formula	space group	system	theory	remark	result
Ga2Ir3RuCa4Si2	Fmm2	-	PET-MAD-S 1.6 (machine-learned potential)	-	volume per atom 20.7 Å³/atom
Sn3CdO4	Amm2	-	DFT-LDA	-	volume per atom 16.4 Å³/atom
AlHg2	Cmmm	-	DFT-LDA	-	computed bandgap energy 0.00 eV
Au5V	P2/m	(001) biaxial strain, ε∥ = +1.5%, ε⊥ = 0	HSE	-	magnetic moment 0.00 Bohr magnetons per atom
α-SrSiO3	C2/c	-1.6% biaxial strain in the (100) plane	r2SCAN+SOC	-	computed bandgap energy 5.38 eV
AlGa2BN4	P-42m	[100]–[001] shear strain: +2.25%	AM05	-	computed bandgap energy 2.97 eV
GaInSSe	P63mc	-	rVV10	doubtful: the gap is so narrow that the bands may be inverted	harmonic mean of the directional hole effective masses 0.226 m₀
Cu4NiTa	F-43m	-	optB88-vdW	-	volume per atom 12.7 Å³/atom